Q: What does r2SCAN+rVV10 give for Cs3VTe3Se in Pnma?
A: The mass density is 4.52 g/cm3, the signed distance to the hull of all other phases (positive above) is 19 meV atom⁻¹ and the cohesive energy per atom is 3.26 eV atom⁻¹.

Q: What does HSE06 hybrid DFT give for tetragonal Bi<sub>2</sub>Mg<sub>3</sub> in P4<sub>2</sub>/nmc?
A: The computed minimum direct band gap is 0.76 eV.

Task: estimate the HSE06 hybrid DFT result for tetragonal As<sub>2</sub>Ga<sub>3</sub>LiSe<sub>2</sub> in P-4m2.
Answer: computed bandgap energy 1.72 eV

Q: What does Boltzmann equation in PET-MAD, on a structure that the potential relaxed and DFT didn't give for cubic Lu<sub>2</sub>O<sub>7</sub>Sn<sub>2</sub> in Fd-3m (temperature: 300)?
A: The direction-averaged lattice thermal conductivity at 300 K from the phonon BTE with a machine-learning interatomic potential is 3.13 W m-1 K-1, the lattice thermal conductivity along the most conductive direction at 300 K from the Boltzmann transport equation with a machine-learned potential is 3.13 W m-1 K-1, the κ<sub>L</sub> along the lowest-κ direction at 300 K (MLIP, BTE) is 3.13 W m-1 K-1, the MLIP-based Boltzmann-transport lattice thermal conductivity anisotropy (highest/lowest direction) at 300 K is 1.00, the average isotopically pure lattice thermal conductivity at 300 K (BTE, machine-learning potential) is 3.14 W m-1 K-1 and the MLIP-BTE average phonon linewidth normalized by frequency at 300 K is 3.46 %.

Q: What does r2SCAN meta-GGA give for monoclinic H<sub>4</sub>Si<sub>3</sub> in P2<sub>1</sub> (no spin)?
A: The formation energy is 0.04 eV atom⁻¹.

Q: What does r2SCAN meta-GGA give for the (010) surface plane of monoclinic Cs<sub>4</sub>O<sub>4</sub>Sn in C2/c?
A: The surface energy per unit area is 0.26 J m-2.

Task: estimate the r2SCAN meta-GGA result for high-pressure δ-O<sub>5</sub>V<sub>2</sub> (temperature: 900, carriers: electrons, doping: 19).
Answer: μ<sub>e</sub> (AMSET, 900 K, second-best axis) 1 cm² V⁻¹ s⁻¹, POP share of the total electron scattering rate at 900 K (pure crystal) 99 %, Fröhlich scattering rate for electrons in the pristine material at 900 K 425.7 per ps, μ<sub>e</sub> (n = 10¹⁹ cm⁻³, 900 K, AMSET) 2 cm² V⁻¹ s⁻¹, AMSET n-type conductivity at 900 K for n = 10¹⁹ cm⁻³ 4 S/cm and peak n-type thermoelectric power factor S²σ at 900 K along the most favorable axis, from AMSET 16.3 μW/(cm K²)

Task: estimate the r2SCAN meta-GGA result for rhombohedral Hf<sub>2</sub>KN<sub>4</sub>Y in R-3m.
Answer: total magnetic moment per atom 0.00 μB per atom